Within DFT (r2SCAN), F_O-Zr_Si in quartz (silica) in No. 154 (charge -1, atom: Zr with 3 O at 1.96 to 2.01 Å and 1 F at 1.99 Å, part of the defect) is found to have a ground-state Bader charge of Zr of 2.51 e. The point defect B_i in 3C-silicon carbide (+1 charge state, 1 × 10²⁰ defects per cm³, at 300 K within the relaxation time approximation, excluding scattering by free carriers) was studied in r2SCAN + T-matrix and Boltzmann transport (remark: this method missed its lab check on dopants that give free carriers; the defect's scattering is probably a little low; may not be converged in the phonon mesh), where its phonon frequency at 50% cumulative lattice thermal conductivity equals 3.4 THz and its phonon mean free path at 50% cumulative thermal conductivity equals 1200 nm.